Simulation summary

DFT (PBEsol) run on tetragonal C1 Si7 in P-4m2, No. 115 finished: bulk modulus B = 108 GPa
DFT (PBEsol) run on tetragonal Fe1 Mg1 Pd6 in P4/mmm, No. 123 finished: lowest ω_opt(Γ) (< 0 if imaginary) = 102.6 1/cm
r2SCAN meta-GGA run on Au6Sn5 in C2/c, +0.75% biaxial strain in the (001) plane finished: D(E) averaged from about 0.4 eV below to about 0.4 eV above EF = 0.371 states/eV per atom, strain-induced change in total energy = 0.952 meV per atom, mean biaxial stress (tension positive) = -0.143 GPa
DFT (PBEsol) run on rhombohedral Sn2 Te3 in R-3m, No. 166, cell parameters taken from Pt2Te3 finished: mean nearest-neighbour distance = 2.810 Å, ⟨dNN⟩ (Sn site, 6-fold coordination) = 2.813 Å
WC run on cubic C1 Ta1 in F-43m, No. 216 finished: D(E) averaged from about 0.2 eV below to about 0.2 eV above EF = 0.360 states/eV per atom, ⟨vF⟩ = 6.974 10⁵ m/s
PET-OMAD-S (machine-learned potential) run on PtTaNbTe6 in Cm (remark: doubtful: it includes the strain energy of another functional's geometry) finished: formation energy per atom = -0.4 eV per atom
r2SCAN meta-GGA run on tetragonal Ni4 Pd3 Pt1 in I4/mmm, No. 139 finished: D(E) averaged from about 0.2 eV below to about 0.2 eV above EF = 1.181 states/eV per atom, spin polarisation of the electronic states near the Fermi level = -76.18 %, largest local spin magnetic moment μ_spin = 0.886 μB
r²SCAN+D3(BJ) run on orthorhombic Cd2 S1 Se2 Te1 Zn2 in Amm2, No. 38 (remark: doubtful: it includes the strain energy of another functional's geometry) finished: formation energy per atom = -0.7 eV per atom
PET-OMat-S (machine-learned potential) run on tetragonal Mn1 Pd3 Ti4 in P4/mmm, No. 123 finished: formation energy per atom = -0.5 eV per atom
r²SCAN+rVV10 run on monoclinic Nb2 Re1 Se8 Sn1 in Cm, No. 8, +1.5% [010] uniaxial strain finished: theoretical energy band gap = 0.0 eV
DFT (PBEsol) run on cubic Cu3 N1 in Pm-3m, No. 221, biaxially strained by +0.8% in the (110) plane finished: theoretical energy band gap = 0.0 eV [lab value: unstrained Cu3 N1 (anti-ReO3, Pm-3m): optical gap 1.92 eV (UV-vis absorption)]
r2SCAN meta-GGA run on Ag2Ta2Se5S in Cm, -2% uniaxial strain along [010] finished: theoretical energy band gap = 0.0 eV
DFT (PBEsol) run on trigonal Hg1 Pb1 S1 Se1 in P3m1, No. 156 finished: formation energy per atom = -0.2 eV per atom
DFT (PBEsol) run on tetragonal N1 Ni1 Zn1 in P4/mmm, No. 123 (remark: doubtful: the average over energy may be far from the value at the Fermi level itself, and can even change the other way) finished: D(E) averaged from about 0.2 eV below to about 0.2 eV above EF = 0.753 states/eV per atom
r2SCAN meta-GGA run on tetragonal Mo1 Ni1 Ru2 in P4/mmm, No. 123 finished: crystal density = 11.16 g/cm^3, mean nearest-neighbour distance = 2.640 Å, lattice parameter along the a axis = 3.811 Å, lattice parameter c = 3.654 Å, ⟨dNN⟩ (Mo site, 12-fold coordination) = 2.658 Å
rev-vdW-DF2 run on triclinic S1 Se2 in P1, No. 1 finished: effective mass of electrons = 0.33 m_0
DFT (PBEsol) run on monoclinic Nb2 Ta1 Ti4 W2 in C2/m, No. 12 finished: volume = 16 Å³ per atom
r2SCAN meta-GGA run on tetragonal Ta1 W7 in I4/mmm, No. 139 finished: formation energy per atom = -0.1 eV per atom
SevenNet-0 (machine-learned potential) run on tetragonal Ge1 Hf2 O8 Si1 in I-4, No. 82 finished: elastic modulus C44 = 75.38 GPa, ν (Hill average) = 0.323, polycrystalline longitudinal sound velocity = 6.612 km/s, shear sound speed (polycrystalline) = 3.385 km/s, Debye temperature from elastic constants = 520.7 K
rVV10 run on Ag2GeSSe2 in Cmc21 finished: D(E) averaged from about 0.4 eV below to about 0.4 eV above EF = 0.117 states/eV per atom
PET-OMat-S (machine-learned potential) run on tetragonal Al1 Ba2 Bi5 in I4mm, No. 107 finished: polycrystalline shear modulus in the Voigt-Reuss-Hill approximation = 14.56 GPa, modulus of elasticity (Hill average) = 38.14 GPa, elastic modulus C11 = 65.39 GPa, elastic modulus C12 = 31.38 GPa, elastic modulus C13 = 15.92 GPa, elastic modulus C33 = 50.34 GPa
CHGNet 0.3.0 (machine-learned potential) run on Li2CuSbS4 in Pc, +2% biaxial strain in the (001) plane finished: volume = 22 Å³ per atom
DFT (PBEsol) run on tetragonal Cl5 K3 Mn1 in I4/mcm, No. 140 finished: polycrystalline shear modulus in the Voigt-Reuss-Hill approximation = 8.09 GPa, modulus of elasticity (Hill average) = 20.61 GPa, elastic modulus C11 = 22.13 GPa, elastic modulus C12 = 8.78 GPa, elastic modulus C13 = 12.91 GPa, elastic modulus C33 = 25.10 GPa
PET-OMat-S (machine-learned potential) run on rhombohedral Al1 Mo4 Ti1 W2 in R3m, No. 160, +1% [0001] uniaxial strain finished: volume = 16 Å³ per atom
DFT-LDA run on CrPt2Cu in P4/mmm finished: D(E) averaged from about 0.4 eV below to about 0.4 eV above EF = 0.677 states/eV per atom, largest local spin magnetic moment μ_spin = 2.019 μB
LDA (VWN) run on tetragonal Ca1 O6 Ru2 Sr1 in P4/mmm, No. 123, cell parameters taken from SrCaSn2O6 finished: magnetic moment per atom = 0.4 μB/atom
r2SCAN meta-GGA run on orthorhombic In2 La2 Mg1 Zn1 in Cmcm, No. 63 finished: D(E) averaged from about 0.4 eV below to about 0.4 eV above EF = 0.853 states/eV per atom, total-energy difference E − E(ordered Immm) = 12.05 meV per atom
EV93 run on tetragonal Mn1 Pd1 in P4/mmm, No. 123 (remark: not the ground state) finished: D(E) averaged from about 0.2 eV below to about 0.2 eV above EF = 0.373 states/eV per atom, ⟨vF⟩ = 6.653 10⁵ m/s, spin polarisation of the electronic states near the Fermi level = -30.64 %, largest local spin magnetic moment μ_spin = 3.945 μB [lab value: Mn1 Pd1 (CuAuI type, P4/mmm): ordered moment 4.4 μB (for Mn, 298 K, neutron diffraction)]
HSE06+D3(BJ) run on TiMo3Se7Te in P3m1 (remark: doubtful: it includes the strain energy of another functional's geometry) finished: formation energy per atom = -0.8 eV per atom
DFT (PBEsol) run on trigonal N3 U2 in P-3m1, No. 164 finished: lowest ω_opt(Γ) (< 0 if imaginary) = 107.0 1/cm
DFT (PBEsol) run on calcium-ferrite-type CaV2O4 finished: magnetic moment per atom = 0.6 μB/atom
HSE06 hybrid DFT run on tetragonal Cl3 Pb1 Rb1 in I4/mcm, No. 140 finished: theoretical energy band gap = 3.2 eV